Calculated properties

Compound  Space group  System  Method  Remark  Result
rhombohedral lead metaniobate  R3m  -  DFT-HSE06  -  theoretical E$_g$ (direct) 4.04 eV
MgMn2(PO4)2  P-1  temperature: 300  Boltzmann equation in PET-OMat, on a structure that the potential relaxed and DFT didn't  without scattering by spins  mean phonon thermal conductivity κ$_{ph}$ at 300 K from the Peierls-Boltzmann equation with a learned interatomic potential 3.52 W/(m K); highest principal lattice thermal conductivity at 300 K from the Peierls–Boltzmann equation with a machine-learned force field 4.19 W/(m K); phonon thermal conductivity κ$_{ph}$ in the direction where it is lowest, from the Boltzmann equation with an ML potential at 300 K 2.71 W/(m K); ratio of κ$_L$ along the most conductive direction to that along the least conductive at 300 K (Boltzmann transport, ML interatomic potential) 1.54; average lattice thermal conductivity without isotope scattering at 300 K from the Boltzmann transport equation with a machine-learned interatomic potential 3.53 W/(m K); BTE-calculated a-axis lattice thermal conductivity κ$_L$ at T = 300 K using a machine learning potential (MLP) 3.81 W/(m K)
Ti$_2$GeO$_6$  P4$_2$/mnm  -  r²SCAN+U+rVV10  -  bulk elastic modulus 245 GPa
Mn2Au5  C2/m  -  DFT-r2SCAN  -  D$_{calc}$ 15.39 g/cc; energy relative to competing phases 7 meV per atom; cohesive energy 3.60 eV/atom; D(E$_F$) 0.25 per eV per atom
MgMo$_2$O$_5$ (magnesium molybdenum oxide)  Cmcm  -  r²SCAN+U  -  max. atomic moment 1.01 μ_B; spontaneous magnetization 0.00 T; energy gain of the FM state over the most stable alternative spin configuration -34 meV per magnetic atom
GaCrTeO$_6$  P4$_2$nm  temperature: 300, mass of: Te, mass: 179.0  Boltzmann equation in r²SCAN+U, with Te's mass set to 179  without scattering by spins  κ$_l$,avg (300 K, BTE, r2SCAN+U, mass of one element modified) 24.60 W/(m K); lattice thermal conductivity along the most conductive direction at 300 K from the Boltzmann transport equation (r2SCAN+U, atomic mass of one element changed) 26.52 W/(m K); lattice thermal conductivity along the least conductive direction at 300 K (BTE, r2SCAN+U, atomic mass of one element modified) 23.64 W/(m K); max/min anisotropy of κ$_{lat}$ at 300 K from the r2SCAN+U phonon BTE with mass substitution on one element 1.12; average κ$_L$ without isotope scattering at 300 K (r2SCAN+U BTE, one element's mass changed) 25.48 W/(m K); a-axis lattice thermal conductivity at 300 K (BTE, r2SCAN+U, atomic mass of one element modified) 23.64 W/(m K)
Ca$_2$Cu$_6$As$_5$ (calcium copper arsenide)  I4/mmm  -  DFT-r2SCAN  -  atomic volume 17.1 A^3/atom
U$_2$Co$_3$Si (uranium cobalt silicide)  P6$_3$/mmc  -  r²SCAN, for the best-conducting or the mean polarisation  above a zero of ε1 at 0.72 eV that is too damped to count  lowest plasmon excitation energy (polarization-averaged or polarized along the best-conducting direction) 17.78 eV
NaBaSbS$_3$  P2$_1$/c  -  DFT-r2SCAN  -  ΔH$_f$ -1.37 eV/atom
Cu2BeGeSe4  I-42m  -  DFT-r2SCAN  -  atomic volume 20.3 A^3/atom
GeSi$_3$  I$\bar{4}$2d  -  DFT-HSE06  -  theoretical E$_g$ (direct) 1.19 eV
Lu-Hg-In compound LuHgIn  P$\bar{6}$2m  (0001) face  DFT-r2SCAN  -  E$_{surf}$ 0.94 J/m^2
NdRe$_2$Ge$_2$ (neodymium rhenium germanide)  Imma  -  DFT-r2SCAN  -  D$_{calc}$ 11.57 g/cc; energy relative to competing phases -2 meV per atom; D(E$_F$) 0.30 per eV per atom
rutile-type silicon dioxide  -  temperature: 300, grain: 20, mass of: Si, mass: 103.3  Boltzmann equation in the hybrid HSE06, with Si's mass set to 103.3  -  κ$_l$,avg (grain size 20 nm, T = 300 K, BTE/HSE06, mass of one species changed) 17.84 W/(m K)
ZnBeSe$_2$ (zinc beryllium selenide)  I$\bar{4}$2d  -  AMSET without the carriers' screening of phonons (r²SCAN's bands fitted to HSE06's, with spin-orbit coupling)  -  POP share of the total hole scattering rate at 900 K (pure crystal) 95 %; AMSET p-type PF_best/PF_worst at 900 K and the optimal doping for the best axis 1.0; maximum p-type power factor along the best axis at 900 K from AMSET 17.1 μW/(cm K²); hole conductivity σ$_p$ from AMSET (10¹⁹ holes/cm³, 900 K) 15 S/cm; AMSET-calculated mobility at 900 K for a hole concentration of 10¹⁹ cm⁻³ 10 cm² V⁻¹ s⁻¹
MgZn$_2$N$_2$ (magnesium zinc nitride)  P$\bar{3}$m1  -  r²SCAN+rVV10  -  theoretical E$_g$ (direct) 0.70 eV
Fe-Pt compound Fe$_5$Pt  Cmmm  (001) face  DFT-r2SCAN  -  E$_{surf}$ 2.38 J/m^2
olivine-type Ca$_2$SiSe$_4$  -  (100) face  DFT-r2SCAN  -  E$_{surf}$ 0.48 J/m^2
Sc$_2$ReSi$_2$ (scandium rhenium silicide)  P4/mbm  -  Eliashberg theory (on r²SCAN's linear response, with PBEsol's spin-orbit correction)  -  λ × mean-squared phonon energy from r2SCAN (SOC correction included, if any) 273 meV²; ω$_{log}$ (r2SCAN, with any SOC correction) 19.5 meV
AuSb (gold antimonide)  P6$_3$/mmc  -  r²SCAN+rVV10  -  bulk elastic modulus 101 GPa
SrBi$_2$O$_6$ (strontium bismuth oxide)  P$\bar{3}$1m  -  HSE06, on the structure from r²SCAN  -  ion-clamped dielectric constant from the HSE06 hybrid functional 3.84
BaTiTeO$_6$  P312  -  DFT-r2SCAN  -  ΔH$_f$ -2.45 eV/atom
B2 YIn  -  -  DFT-r2SCAN  -  bulk elastic modulus 61 GPa
CoPd3  Pm-3m  -  phonons alone in PBEsol, with the spins held in order, at 300 K  -  phonon-limited electron mean free path at 300 K 42.5 nm; resistivity due to electron-phonon scattering at 300 K 4.04 uOhm cm
AgGa5Te8  P-42m  temperature: 300, mass of: Ag, mass: 63.5  Boltzmann equation in r²SCAN+rVV10, with Ag's mass set to 63.5  -  orientation-averaged phonon thermal conductivity at 300 K from the Boltzmann transport equation using r²SCAN and a modified mass for one element 3.25 W/(m K); r2SCAN Boltzmann-transport lattice thermal conductivity κ$_l$ along the best-conducting direction at 300 K after mass substitution on one element 4.07 W/(m K); minimum over directions of the lattice thermal conductivity κ$_l$ at 300 K from r2SCAN Boltzmann transport with mass substitution on one element 1.59 W/(m K); lattice thermal conductivity anisotropy κ$_{max}$/κ$_{min}$ at 300 K with one element's mass changed (BTE, r2SCAN) 2.57; direction-averaged κ$_L$ at 300 K without isotope scattering (r2SCAN phonon BTE, modified atomic mass for one element) 3.29 W/(m K); mean relative phonon linewidth at 300 K (BTE, r2SCAN, one element's mass changed) 1.41 %
Ca-Ag-In compound CaAgIn$_4$  Cmcm  -  DFT-PBEsol  -  theoretical energy gap 0.00 eV
Fe$_7$InN$_2$ (iron indium nitride)  Fm$\bar{3}$m  (311) face  DFT-r2SCAN  -  E$_{surf}$ 1.63 J/m^2
SrHf$_4$S$_8$ (strontium hafnium sulfide)  C2/m  -  r²SCAN, with independent particles  -  extinction coefficient κ of the film at a wavelength of 248 nm 0.57; index of refraction of the film at 248 nm 2.49
Ba$_3$Y$_2$O$_6$ (barium yttrium oxide)  I4/mmm  -  DFT-r2SCAN  -  bulk elastic modulus 91 GPa
lead zirconium oxide  R$\bar{3}$  -  HSE06+D3  -  ΔH$_f$ -2.52 eV/atom
MgZn$_3$O$_4$ (magnesium zinc oxide)  Cm  -  DFT-r2SCAN  -  average electron effective mass 0.26 m0
Pt-Cu compound Pt$_7$Cu  Fm$\bar{3}$m  -  r²SCAN, from the optical spectrum  -  free-carrier plasma frequency ω$_p$ 7.36 eV